DFT results

r2SCAN+rVV10 gives a loss peak (mostly the Si-O stretch of O bonded to Mg and Si; the lower in wavenumber of 2 such) in the infrared difference spectrum (after less before, reacting groups only, field normal to the surface, 20 cm-1 line width) of the step Mg-O-H* + Hf(NMe2)4 → Mg-O-Hf(NMe2)3* + HNMe2 (earlier: MgCp2 binds at O-H and loses Cp as CpH, then H2O replaces the grafted group's Cp with OH, releasing CpH) on (101)-oriented alpha-cristobalite SiO2 with 4.9 Q3 Si-OH surface sites per nm² (cell area 1.6 nm²) (remark: such values missed their lab check in r2SCAN+rVV10; other bonds also changed, which the equation doesn't show; the product may have lower forms) an ω_harm of 1054 cm^-1.